Calculated properties

Formula  Space group  Case  Functional  Remark  Result
a single Re adatom on Cu(110)  -  -  r²SCAN+rVV10  this method missed its lab check on metal adatoms; the adatom is metastable, as it's lower once it enters or rearranges the surface; functionals disagree on its spin  E$_b$ of the adatom relative to the free atom (negative = bound) -4.025 eV
amorphous SiO$_2$ presenting 1.4 free OH per nm²  -  reaction Si(CF3COO)4* + 4 H* (on O) → Si vacancy holding 4 H + Si(CF3COO)4(g) at a top Si atom (originally bonded to 4 O), in-plane supercell area: 1.45 nm2  ωB97M-V//r²SCAN+rVV10  not checked against measurements; a state is an ion pair, not a neutral adsorbed molecule; a state may be metastable; another Si also takes a fifth neighbour, which the equation doesn't show; crowded by its periodic images; one patch of a glass that a learned potential made; the site is in a strained three-membered ring; the surface is metastable, as it has a lower form  energy required for desorption of the etch product 2.02 eV
monoclinic zirconium dioxide  P2$_1$/c  vacancy–Ta complex (Va$_{O}$–Ta$_{Zr}$), charge -1, on the O site with 4 Zr at 2.15 to 2.27 Å, atom: Zr with 6 O at 2.11 to 2.23 Å, 2.1 Å from the defect  r²SCAN ΔSCF  such values missed their lab check, which had only other elements; less sure, as charge may have moved towards the hole  Zr 3d core-level shift relative to the perfect crystal -1.75 eV; screening contribution to the Zr 3d binding-energy shift with respect to the pristine crystal -1.06 eV
bare TiN(100)  -  N atom (in C2H6N; bonded to 2 C, and to Ti of the surface) of the adsorbed product of the step Sn(NMe2)4 → Sn(NMe2)3* + NMe2*, coverage 0.86 per nm²  RPBE ΔSCF on r²SCAN+rVV10 geometries  its lab check passed, but had no case like this; the product may have lower forms; the hole is probably overscreened in this small cell  E$_B$(N 1s) (E$_F$ = 0, calibrated to one experimental line) 397.90 eV; XPS chemical shift of N 1s from the substrate component 0.69 eV
silicon monovacancy near the interface of HfSiO$_4$ with the (001) face of silicon  -  in Si, 8.6 Å from interface 1 (upper Si(001) face in contact with HfSiO$_4$), site coordinated by 4 Si  TASK  one site in one model; the defect moves or rebonds away from this site; not converged with the cell's size; the same calculation in HSE06 missed its lab check  0/-1 CTL with respect to the VBM of Si 0.49 eV; -1/-2 CTL with respect to the VBM of Si 0.86 eV
bilayer of GaSe-type GaInS2 (S-In-Ga-S from the bottom) on HfSe2 in AbC BccB stacking  -  stacking listed bottom to top, anions in uppercase, layers strained to a common in-plane lattice constant  DFT (LDA)  not checked against measurements  energy relative to AbC AbbA stacking 20.83 meV per unit cell; interlayer gap Δz between the interfacial atomic planes 2.987 Å; potential step (top vacuum minus bottom vacuum) 318.9 mV; frequency of the shearing vibration between rigid layers 11.0 1/cm; LB mode frequency (rigid-layer approximation) 28.8 1/cm
ZrO$_2$ (polar orthorhombic Pca2₁) doped with Er on 6.25% of the cation sublattice and charge-balanced by vacancies on 1.56% of O sites  -  (111) film, -2% biaxial strain, one Zr$_{30}$Er$_2$O$_{63}$ SQS, lowest-barrier unconstrained switching path found, 32 f.u.  r²SCAN+rVV10  not checked against measurements  ΔE$_{sw}$ (switching barrier) 23.0 meV per formula unit
dinickel silicide  Pnma  La dopant on a Ni site, most favorable crystallographically distinct site  DFT (r2SCAN)  not checked against measurements  defect formation energy of dissolved La, chemical potentials fixed by bulk La and bulk Ni 4.64 eV
θ-Al2O3  C2/m  Hf on Al's site next to Hf on Al's site, charge +1, spin 1/2, on the Al site with 6 O at a mean 1.93 Å and the Al site with 6 O at a mean 1.93 Å, about Cs symmetry, nucleus: O with 1 Al at 1.74 Å and 2 Hf at 2.07 Å, 2.07 Å from the atom with the most spin  hybrid DFT (HSE06)  -  oxygen-17 hyperfine interaction tensor eigenvalue closest to zero 9.49 MHz; principal component of A(¹⁷O) with the second-largest magnitude 12.3 MHz; ¹⁷O principal hyperfine coupling constant (largest in magnitude) -13.4 MHz; core-polarization contribution to the ¹⁷O isotropic hyperfine coupling constant 3.00 MHz
bare β-Si3N4(0001)  -  Cl atom (bonded to Cl, and to Si of the surface) of intact adsorbed Cl2, coverage 0.67 per nm²  r²SCAN+rVV10  the surface is metastable, as it has a lower form; at best metastable, as a reacted form is lower  interatomic distance between bonded Cl atoms 2.14 Å; chlorine–silicon bond distance to the surface 2.33 Å; perpendicular height above the outermost heavy atom of the adsorbate-free substrate 1.3 Å
amorphous In-Zn mixed oxide with a molar In-to-Zn ratio of 2:1  -  Zn atom (neighbours O at 2.00, 2.03, 2.10 and 2.13 Å; H at 1.91 Å; nearest metal In at 2.97 Å; 1.91 Å from the defect) at interstitial H (charge -1; as H on metal; nearest metals Zn at 1.9 Å, In at 2.0 Å, Zn at 2.1 Å, Zn at 2.8 Å and In at 3.3 Å)  DFT (r2SCAN)  not checked against measurements; a learned potential made the glass; usually not the lowest form at this charge; without the cell's charged background, about 0.2 eV higher per unit of positive charge; with the core hole its sign may differ  initial-state chemical shift of the Zn 1s binding energy from its mean in the defect-free film 0.04 eV; initial-state zinc 1s core-electron binding energy minus that of the same atom without the defect -0.21 eV
the reaction Ru(CH2CHCHCH2)(PhEt)(g) + 9 H2(g) → Ru(s) + 7/2 C2H4(g) + 5 CH4(g)  -  PhEt: ethylbenzene  optB88-vdW//rev-vdW-DF2  this method missed its lab check, putting depositions too far uphill  reaction energy (electronic) -4.92 eV; free energy change of the reaction at 200 °C, 1 bar of each gas -3.75 eV; free energy change of the reaction at 300 °C, 1 bar of each gas -3.75 eV; free energy change of the reaction at 400 °C, 1 bar of each gas -3.72 eV
cubic yttria  -  vacancy–Si complex (Va$_{O}$–Si$_{Y}$), charge +2, spin 1/2, on the Y site with 6 O at a mean 2.28 Å, about C1 symmetry, nucleus: Y with 5 O at 2.19 to 2.41 Å, 4.08 Å from the atom with the most spin  DD-PBE0 on HSE06 geometries  hardly checked against measurements for such a metal; the orbital term is left out, and may be large; the isotropic part lacks core polarization  A$_{iso}$(⁸⁹Y) -78.2 MHz; anisotropic ⁸⁹Y hyperfine parameter b (A∥ = a + 2b) -5.23 MHz
H/Si(100)-(2×1) at 1 ML coverage (one H on each dimerized Si)  -  band of the antisymmetric Si-O stretch of O bonded to C and Si (mixed with the O-C stretch of CH3 bonded to O; one mode per cell) at the reacting site after the step Si-H* + Si(nPr)(OMe)3 → Si-Si(nPr)(OMe)2* + MeOH, slab model with a cell area of 1.2 nm²  DFT-PBEsol  not checked against measurements; the product may have lower forms  surface-normal component of the infrared intensity per cell 8.7 km/mol
Ta2C  P-3m1  Pt on Ta's site, rich limits set by the pure elements or spontaneous vacancies, ignoring other compounds  DFT (r2SCAN)  not checked against measurements  dissolution energy of Pt from bulk Pt (Ta-rich) 2.39 eV; dissolution energy of Pt from bulk Pt (C-rich) 1.29 eV
amorphous In-Ga-Zn oxide (In:Ga:Zn = 1:3:6)  -  O atom (bonded to 2 Ga and 1 Zn; 3.94 Å from the defect) at an O vacancy (charge 0; the missing O was bonded to 1 In, 1 Ga and 2 Zn; nearest metals Zn at 1.6 Å, Zn at 1.7 Å, In at 2.2 Å, Ga at 2.4 Å and Zn at 2.8 Å)  LAK on r²SCAN geometries  such values missed their lab check; a learned potential made the glass  C_Q(¹⁷O) 4.31 MHz
amorphous In-Zn mixed oxide with a molar In-to-Zn ratio of 5:1  -  O atom (bonded to 2 In and 2 Zn; 3.10 Å from the defect) at an O vacancy with one H 2.8 Å away (charge -1; as H on metal; the missing O was bonded to 2 In and 1 Zn; the metals nearest to the vacant site are In at 1.8 Å, Zn at 1.9 Å, In at 2.5 Å, Zn at 2.7 Å and In at 3.6 Å)  HSE06 on r²SCAN geometries  such values missed their lab check; a learned potential made the glass; it may ionize in a larger cell; metals trap two of the electrons, and in HSE06 such forms are almost never as stable as charge +1  C_Q(¹⁷O) -3.84 MHz
amorphous In-Ga-Zn oxide (In:Ga:Zn = 4:2:3)  -  In atom (neighbours O at 2.02, 2.06, 2.14, 2.15 and 2.25 Å; nearest metal In at 3.26 Å; 4.81 Å from the defect) at an O vacancy with one H 3.5 Å away (charge 0; as H on metal; the missing O was bonded to 1 In, 1 Ga and 2 Zn; the metals nearest to the vacant site are In at 1.7 Å, In at 2.2 Å, In at 2.3 Å, Zn at 2.9 Å and Ga at 3.4 Å)  LAK on r²SCAN geometries  a learned potential made the glass; this form is never the stable one in HSE06  site-projected s spin magnetisation (PAW sphere) 0.003 electrons; p-projected spin density integrated over the atomic PAW sphere 0.002 electrons; d contribution to the atomic spin moment inside the PAW sphere 0.001 electrons
hydroxylated anatase TiO2(001), with 4.7 terminal OH per nm²  -  surface Ti atom (bonded to 5 O, and to O of the adsorbate; 1.5 Å below the adsorbate-free surface's top heavy atom) beside intact adsorbed EtCOOH, coverage 0.78 per nm²  PBEsol ΔSCF on r²SCAN+rVV10 geometries  the real surface's full reconstruction is left out; less sure for a transition metal in a compound  XPS chemical shift of Ti 2p3/2 from the substrate component 0.19 eV
baddeleyite-type hafnia  -  Y–Si complex (Y$_{Hf}$–Si$_{Hf}$), ground-state configuration in each charge state  DD-r²SCAN  not checked against measurements  relaxation volume (charge state -1, electron reservoir at the VBM) 11.6 Å3; relaxation volume for q = -1, E$_F$ at the CBM 10.3 Å3; formation energy shift per percent of tensile biaxial (001) strain, q = -1, at E$_F$ = E$_V$ -15 meV/%; formation energy change per unit tensile strain under [100] uniaxial stress, q = -1, E$_F$ at the valence band maximum -68 meV/%
low-density amorphous InGaZnO$_4$ (5.53 g/cm³)  -  In atom (with a share of the trapped electrons; neighbours O at 2.12, 2.14, 2.15 and 2.22 Å; nearest metal In at 2.81 Å; 2.49 Å from the defect) at an O vacancy holding one H (charge -1; as H on metal; the missing O was bonded to 3 In and 1 Zn; nearest metals Zn at 2.1 Å, In at 2.3 Å, In at 2.5 Å, In at 2.5 Å and In at 2.8 Å)  HSE06 ΔSCF on r²SCAN geometries  not checked against measurements; a learned potential made the glass; it may ionize in a larger cell; metals trap two of the electrons, and in HSE06 such forms are almost never as stable as charge +1; without the cell's charged background, about 0.2 eV higher per unit of positive charge  In 3d BE shift vs. mean In BE of the defect-free film -0.46 eV
β-ZrF$_4$(100) carrying one extra ZrF$_4$ formula unit  -  ligand transfer F* + Zn(C2H5)2 → C2H5* + ZnF(C2H5), which hands C2H5 to the added Zr atom (originally bonded to 6 F), in-plane supercell area: 1.54 nm2  RPBE//r²SCAN+rVV10  not checked against measurements; the product has a lower form  overall reaction energy, separated reactants to separated products 1.48 eV; desorption energy of the volatile product 0.79 eV
hydroxylated w-ZnO(0001) with a bridging OH coverage of 5.6 nm⁻²  -  O atom (bonded to C, and to 2 Zn of the surface) of intact adsorbed hexafluoroacetylacetone (enol), areal coverage of 0.92 per square nanometer  r²SCAN on r²SCAN+rVV10 geometries  the slab has an unscreened polarization field; a bond of the surface opens  ground-state partial charge on O from Bader analysis -1.25 e; Bader charge on O in the core-hole state, including the charge of the hole -0.76 e; gain in QTAIM electron population of the adsorbate due to the core hole (exaggerates the charge transfer) 0.24
wurtzite gallium nitride  -  Li–F complex (Li$_{Ga}$–F$_{N}$), charge +1, spin 1/2, about Cs symmetry, nucleus: Ga with 4 N at 1.94 to 1.95 Å, 4.39 Å from the atom with the most spin, mean of 2 alike  PBEsol on HSE06 geometries  -  e²qQ/h for ⁶⁹Ga 2.04 MHz; Voronoi spin population of the atom 0.001 electrons